V3Ru (Fm-3m), (110) surface, 10.4 Å film by mBEEF (remark: doubtful: it includes the strain energy of another functional's geometry) → γ_surf 2.95 J m-2
tantalum tungsten carbide Ta4WC5 (#139), (001) slab, thickness t = 11.0 Å by r2SCAN+SOC (remark: doubtful: it includes the strain energy of another functional's geometry) → γ_surf 1.67 J m-2
cobalt palladium nickel telluride CoPdNi2Te6 (#146) by PBEsol → N(E) within ~0.4 eV of EF 0.616 states/eV per atom
C15 TaV2 by r2SCAN → N(E) within ~0.4 eV of EF 1.384 states/eV per atom
Hf2Zn2Ga intermetallic (#65), (110) slab, thickness t = 8.0 Å by r2SCAN+rVV10 (remark: doubtful: it includes the strain energy of another functional's geometry) → γ_surf 2.36 J m-2
gadolinium oxide Gd2O3, (11-20)-oriented film, thickness ≈ 7 Å, La substituted for the outermost Gd by HISS → electron affinity χ 0.81 eV
titanium vanadium germanide Ti2VGe6 (#21) by vdW-DF3-opt2 → N(E) within ~0.4 eV of EF 0.432 states/eV per atom
InSSbSn (#160), (11-20) slab, thickness t = 4.8 Å by PBEsol → VBM depth below vacuum 5.00 eV
ZrPdNiSn (F-43m), (110) surface, 6.8 Å film by PBEsol → WF 4.18 eV
ceria (CeO2) (#225), (111) slab, thickness t = 9.3 Å by TASK → electron affinity χ 3.92 eV [experiment: CeO2 (Fm-3m): electron affinity = 4 eV (from conduction band minimum versus vacuum)]
Zr2Co2Sn (P4/mbm), (100) surface, 3.5 Å film by PBEsol → γ_surf 1.95 J m-2
Pd15AuSn4 intermetallic (#123), neutral vacant Pd site (Va(Pd)) (site 1 of 6), 40-site supercell by PBEsol → N(E) within ~0.4 eV of EF 0.585 states/eV per atom
CNNbTi (#12), Mn-on-Ti substitution (Mn(Ti)) (next to 5 C and 1 N), 1/12 substitution by PBEsol → N(E) within ~0.4 eV of EF 0.397 states/eV per atom, spin polarisation in the vicinity of the Fermi level 1.25 %, net magnetic moment of the simulation cell (spin only) 2.292 μ_B, largest local magnetic moment (spin contribution) 1.912 μ_B
niobium vanadium fluoride NbVF6 (#225), Mo-on-Nb substitution (Mo(Nb)), 1/4 substitution by PBEsol (remark: not the ground state; doubtful: the cell isn't fully relaxed) → N(E) within ~0.4 eV of EF 0.674 states/eV per atom, spin polarisation in the vicinity of the Fermi level -6.38 %, net magnetic moment of the simulation cell (spin only) 7.016 μ_B, largest local magnetic moment (spin contribution) 2.005 μ_B
F3HNa4 (#221), Li-on-Na substitution (Li(Na)) (next to 4 F and 2 H), 1/16 substitution by HSE06 (remark: doubtful: it includes the strain energy of another functional's geometry) → substitution energy E_sub -0.14 eV
C15 Co2Nb, Be-on-Co substitution (Be(Co)), 1/16 substitution by PBEsol → N(E) within ~0.4 eV of EF 1.417 states/eV per atom